First-principles data

With rev-vdW-DF2, we obtain for HI adsorbed on Al-terminated NiAl(100) (remark: some starts fell apart, so it may be short-lived) an I–H bond length in the adsorbate of 1.67 Å.

Calculations on the band of the antisymmetric C-H stretch of CH3 bonded to C (4 modes per cell) at the reacting site after the step O-H* + SiMe3(NEt2) → O-SiMe2(NEt2)* + CH4 on amorphous SiO2 with 4.1 OH per nm² (1.5 nm² cell) with r2SCAN+rVV10 (remark: not checked against measurements; one small patch, and a learned potential made the glass; the product may have lower forms) yield an IR intensity per cell with the field normal to the surface of 15 km/mol.

With RPBE on r2SCAN geometries, we obtain for Rh in an interstitial position in IrSi (Pnma) (remark: not checked against measurements; it pushes an atom of Ir off its site) a solution energy of Rh relative to bulk Rh of 1.57 eV.

With B3LYP-D4/C-PCM, we obtain for transition state 1 in the aqueous-phase Si–O scission of the SiO2 model cluster SiF3-OSi(OH)3 by HF (4 further explicit waters, etchant at 1 mol/L, associative path; at this point: Si-F forms and H transfer) a Si-O bond distance (bond to the leaving group) of 1.577 Å, an imaginary frequency magnitude of 86 cm⁻¹, an interatomic distance r(Si-F) for the developing bond of 2.580 Å and a bond angle between the attacking and departing groups of 80 deg.

With r2SCAN, we obtain for a near-interfacial As vacancy in the Al2O3/InAs(001) heterostructure (In-terminated substrate) (5.1 Å into the InAs from interface 1, the upper cation-terminated (001) face of InAs against Al2O3, site bonded to 4 In) (remark: one site in one model; one charge is only metastable; the same calculation in HSE06 missed its lab check) a (+1/0) charge transition level above the VBM of InAs of 0.51 eV, a (+1/-1) charge transition level above the VBM of InAs of 0.39 eV, a (0/-1) charge transition level above the VBM of InAs of 0.28 eV and a (-1/-2) charge transition level above the VBM of InAs of 0.86 eV.

Calculations on Y incorporated on the Hf sublattice in CHf (Fm-3m) (element-rich limits at μ_i = μ_i(pure element) or where a vacancy formation energy reaches zero, other compounds neglected) with RPBE on r2SCAN geometries (remark: not checked against measurements) yield a solution energy of Y under Hf-rich conditions, relative to bulk Y of 1.19 eV and a solution energy of Y under C-rich conditions, relative to bulk Y of 0.07 eV.

Calculations on a Zn atom (bonded to 4 O; 3.52 Å from the defect) at interstitial H (charge +1; as a hydroxyl; nearest metals Zn at 2.2 Å, Zn at 2.4 Å, Ga at 2.4 Å, In at 2.7 Å and Zn at 2.8 Å) in amorphous oxide with a metal composition of In:Ga:Zn = 1:3:6 with r2SCAN (remark: such values missed their lab check; a learned potential made the glass) yield a ⁶⁷Zn NMR quadrupolar coupling parameter C_Q of -30.3 MHz and a η_Q of 0.53.

Calculations on an O atom (bonded to 2 In and 2 Zn at 1.96 to 2.47 Å) in amorphous indium-zinc oxide (1:3 In:Zn) (defect-free, melt-quenched sample 7) with r2SCAN (remark: such values missed their lab check; a learned potential made the glass; the sign means little, as η is near 1) yield a C_Q(¹⁷O) of 1.65 MHz and a η_Q of 0.94.

Calculations on an O atom (neighbours In at 2.06 Å (which has 5 O), In at 2.18 Å (6 O), In at 2.19 Å (5 O), In at 2.25 Å (5 O); 2.39 Å from the defect) at an O vacancy holding two H (charge 0; as two H on metals; the missing O was bonded to 4 In; nearest metals In at 1.9 Å, In at 2.1 Å, In at 2.4 Å, In at 2.6 Å and In at 3.4 Å) in amorphous indium-zinc oxide (2:1 In:Zn) with r2SCAN (remark: such values missed their lab check; a learned potential made the glass) yield a C_Q(¹⁷O) of 1.98 MHz and a η_Q of 0.45.

With rev-vdW-DF2, we obtain for substitutional Ag at the Ti site 3.8 Å below the Si/Ti-terminated Ti5Si3(0001) surface a vertical offset of Ag above the highest atoms of the clean substrate of -3.75 Å, an off-site relaxation distance of silver of 0.10 Å, a shortest Ag–Si distance of 2.62 Å, a shortest Ag–Ti distance of 2.67 Å, a Bader charge on Ag of -0.59 e and a maximum host-atom displacement of 0.09 Å.

With HISS, we obtain for Cu incorporated on the Hf sublattice in HfO4Si (I4_1/amd) (overall spin moment 2 μB when the defect charge is -1, 1 μB when it is -2) (remark: such barriers missed their lab check, and real ones can be far lower) a Marcus-theory energy barrier to hole capture, initial charge -2 of 0.05 eV.

With LAK on r2SCAN geometries, we obtain for an O atom (bonded to 2 In and 2 Zn; 3.29 Å from the defect) at an O vacancy (charge 0; the missing O was bonded to 3 Zn; nearest metals Zn at 1.5 Å, Zn at 1.7 Å, Zn at 1.7 Å, Zn at 2.9 Å and Zn at 3.2 Å) in amorphous indium-zinc oxide (1:2 In:Zn) (remark: such values missed their lab check; a learned potential made the glass) a C_Q(¹⁷O) of -2.05 MHz.

Calculations on a Si atom (bonded to 1 O at 1.66 Å and 3 Si at 2.34 to 2.39 Å; 2.4 Å from the defect's centre; 3.5 Å into the Si from the interface) at a Si vacancy (charge +2; 2.1 Å into the Si from the interface) in a stack of SiO2 on Si(001), 1.5% biaxial tensile strain with HSE06 ΔSCF (remark: atoms' shifts narrowly missed their lab check; one small model of the interface; atoms move off their sites; the frozen core made Si's shifts 12% too large in test molecules) yield a silicon 2p core-electron binding energy relative to its average inside the Si with the defect absent of 1.73 eV.

With RPBE, we obtain for Zn diffusion in bulk Ir (remark: the same calculation in r2SCAN missed its lab check) a vacancy-mediated migration barrier of substitutional Zn on Ir sites, as an Zn–vacancy pair of 2.33 eV.

Calculations on a single niobium solute atom on a substitutional site 3.6 Å below the (100) surface of copper with RPBE on rescaled rev-vdW-DF2 geometries (remark: the same calculation in rev-vdW-DF2 missed its lab check on pure metals) yield a substitutional energy of Nb at the Cu site (μ_Nb and μ_Cu from the pure solids) of 1.17 eV and an impurity segregation energy, E(this site) − E(same site type 5.4 Å deep) of 0.10 eV.

Calculations on near-interfacial O_i defect in a SiO2/Si3N4 stack (interface 1, 5.8 Å into a-SiO2, charge 0: bonded to 1 O + 1 Si, charge -2: bonded to 2 Si) with HSE06 (remark: one site in one model; the defect moves or rebonds away from this site; its depth differs with its charge; this method missed its lab check) yield a spacing of the (q/q−1) and (q+1/q) charge transition levels, U_eff = ε(q/q−1) − ε(q+1/q), at q = -1 of -1.67 eV.

With G0W0@ωB97X-D3(BJ)//ωB97X-D3(BJ), we obtain for gaseous CuCl(C2Me2) (name: (2-butyne)chlorocopper) (remark: not checked against measurements) a negative of the energy of occupied level 7 relative to vacuum, counted from the highest, degenerate levels grouped of 10.8 eV, a negative of the energy of occupied level 8 relative to vacuum, counted from the highest, degenerate levels grouped of 10.9 eV, a negative of the energy of occupied level 9 relative to vacuum, counted from the highest, degenerate levels grouped of 11.8 eV, a negative of the energy of occupied level 10 relative to vacuum, counted from the highest, degenerate levels grouped of 12.6 eV, a negative of the energy of occupied level 11 relative to vacuum, counted from the highest, degenerate levels grouped of 15.8 eV and a negative of the energy of occupied level 12 relative to vacuum, counted from the highest, degenerate levels grouped of 16.1 eV.

Calculations on gaseous SnCl2(thf) (name: dichloro(tetrahydrofuran)tin) with binary-encounter-Bethe (BEB) theory on G0W0 levels//ωB97X-D3(BJ) (remark: this method missed its lab check) yield a maximum total electron-impact ionization cross section of 23.8 Å².

Calculations on the reaction H2O → OH* + H* (dissociative adsorption) on anatase TiO2(101), bare (computational cell spanning 1.16 nm^2) with transition-state theory on HSE06-D3(BJ)//r2SCAN+rVV10 (remark: r2SCAN+rVV10 missed its lab check on barriers) yield a decadic logarithm of the rate of passage over the barrier (s⁻¹ per empty site) starting from gas at 1 Torr and 200 °C of 4.3, a decadic logarithm of the rate of passage over the barrier (s⁻¹ per empty site) starting from gas at 1 Torr and 300 °C of 3.9, a decadic logarithm of the rate of passage over the barrier (s⁻¹ per empty site) starting from gas at 1 Torr and 400 °C of 3.6, a log_10 k(100 °C) for barrier crossing by the adsorbed reactant (k in s⁻¹) of 3.9, a log_10 k(200 °C) for barrier crossing by the adsorbed reactant (k in s⁻¹) of 5.6 and a log_10 k(300 °C) for barrier crossing by the adsorbed reactant (k in s⁻¹) of 6.8.

With r2SCAN, we obtain for a pair of substitutional Ti and P atoms on the Mo sublattice of Mo (Im-3m) (108 sites, pair separation 5.22 Å, site-to-site distance 5.23 Å, zero shared host neighbours) a minimum P-Mo distance of 2.72 Å and a displacement of P from the ideal lattice site of 0.01 Å.

Calculations on the loss of one H atom from adsorbed Rh(CH2CHCH2)3 to the Rh(111) surface, leaving Rh(CH2CHCH2)2(CH2CHCH)* and H*, at a CH2CHCH2 precoverage of 1.9 per nm² (periodic surface cell of 1.57 square nanometres) with optB88-vdW//rev-vdW-DF2 (remark: the same calculation in rev-vdW-DF2 missed its lab check on clean surfaces' barriers; the barrier may be far too high, as the path may not begin at the reactant's lowest pose) yield an E_a from the adsorbed reactant of 1.05 eV.

Calculations on interstitial Br in HfN (Fm-3m) (most stable site, Br takes a site of N and pushes that atom out, Br next to 4 N and 6 Hf, host N displaced off the lattice sites, Br taken from HBr with release of H2) with PBEsol on rescaled r2SCAN geometries (remark: not checked against measurements; the small cell strains the interstitial, raising its energy) yield a heat of solution without zero-point correction of 10.53 eV and a heat of solution with the ZPE correction calculated in r2SCAN of 10.55 eV.

With r2SCAN + T-matrix and Boltzmann transport, we obtain for Pb incorporated on the C sublattice in beta-CSi (charge state +3, 3 unpaired electrons, free-carrier scattering neglected, defect concentration 1 × 10²⁰ cm⁻³) (remark: this method missed its lab check on dopants that give free carriers; the defect's scattering is probably a little low; leaves out scattering by the defect's spin or reorientation) a lattice thermal conductivity suppression (1 − κ_L/κ_L,0) at 300 K of 71 % and a 300 K thermal resistivity rise due to defects of 4.7 m K/kW.

Calculations on a freestanding [110]-oriented nanowire, 0.65 nm in diameter, of Pt2Si (I4/mmm) (12-atom Pt8Si4 repeat unit) with r2SCAN (remark: partly reconstructed from the ideal cut) yield a smearing-broadened DOS(E_F) for an in-gap Fermi level of 0.231 states/(eV atom).

With r2SCAN, we obtain for a Ga atom (bonded to 4 O at 1.83 to 1.98 Å) in amorphous gallium-zinc oxide (2:1 Ga:Zn) (defect-free, melt-quenched sample 7) (remark: such values missed their lab check; a learned potential made the glass) a C_Q(⁷¹Ga) of 25.5 MHz and a η_Q of 0.77.

Calculations on a Zn atom (bonded to 4 O at 1.85 to 2.03 Å) in amorphous indium-zinc oxide (1:1 In:Zn) (defect-free, melt-quenched sample 7) with r2SCAN (remark: such values missed their lab check; a learned potential made the glass) yield a ⁶⁷Zn NMR quadrupolar coupling parameter C_Q of -25.0 MHz and a η_Q of 0.49.

With PBEsol ΔSCF on r2SCAN+rVV10 geometries, we obtain for a surface Ti atom (bonded to 3 N, and to 3 O of the adsorbate; 1.0 Å above the adsorbate-free surface's top heavy atom) beside intact adsorbed O3 on TiN(111), with a full layer of NH in the places of the next N (coverage 1.08 per nm²) (remark: its lab check passed, but had no case like this; an idealized termination; at best metastable, as a reacted form is lower; a bond of the surface opens) a ΔBE(Ti 2p3/2) vs. the substrate peak of 0.85 eV.

Calculations on O diffusion along the coincidence interface of W(001) with TiN(001) (commensurate 8:9 interface supercell, rotated 45°, TiN strained -0.2%/-0.2%) with RPBE (remark: the same calculation in r2SCAN missed its lab check; an idealized interface) yield an interstitial O migration energy along [010] of 1.58 eV and an interstitial O migration energy along [-100] of 1.58 eV.

Calculations on aqueous [Zr(C4H4O5)(H2O)5]²⁺ (capped trigonal prismatic, singlet, ligand bound by 1 alcohol O and 1 carboxyl O, protonated at carboxyl O; ligand, in any protonation state: L-malate) with B3LYP-D4/C-PCM with 12 explicit outer waters yield a ⟨r(Zr–O_alc)⟩ of 2.045 Å, a mean Zr–O_carboxyl distance of 2.154 Å, a mean Zr–O(aqua) distance of 2.210 Å, a n_HB donated to outer-shell waters of 10 and a total number of HBs accepted from the outer solvating waters of 3.

With optB86b-vdW on r2SCAN geometries, we obtain for Re diffusion by exchange with a vacancy in Al2Cu (I4/mcm) (substitutional on the Al site, paired with V_Al) (remark: not checked against measurements; activation energies built on it missed their lab check) a migration barrier within the (110) plane of 1.16 eV, an upper bound on the barrier to 3D long-range migration, E_m of 1.25 eV and a highest saddle-point energy for solute jumps, relative to the most stable solute–vacancy pair of 1.16 eV.

Calculations on ferroelectric t-PbZr0.5Ti0.5O3(001) (space group P4mm) between O-terminated IrO2(101) electrodes in short circuit (11 cation planes thick, ending in PbO, ordered alloy, rutile IrO2 strained to fit the film, single domain) with spin-polarized r2SCAN+rVV10 on geometries relaxed without spin (remark: the same calculation in HSE06 missed its lab check; the electrode is strained by up to 5.9%; an interface reacted) yield an n-type Schottky barrier with polarisation pointing away from the interface of 1.76 eV, an electron barrier height for polarization directed toward the interface of 1.28 eV, a hole SBH at the interface on the tail side of the polarization vector of 1.05 eV and a p-type Schottky barrier with polarisation pointing towards the interface of 1.52 eV.

With ωB97M-V/SMD//B3LYP-D4, we obtain for aqueous Ge-Ge bond oxidation with H2O2 as the oxidant in the GeH(GeH3)(SiH3)-GeH3 cluster used to model SiGe (oxidation by a one-step mechanism, 1 mol dm⁻³ etchant, 3 explicit water molecules added) (remark: this method missed its lab check; ωB97M-V's barriers for Ge and SiGe are far above those from measured etch rates) an electronic part (gas phase) of the Gibbs activation barrier at 25 °C of 73.4 kJ/mol, a ΔZPVE term in ΔG‡ (25 °C) of 0.7 kJ/mol and a thermal enthalpy term in the activation free energy at 25 °C of 0.4 kJ/mol.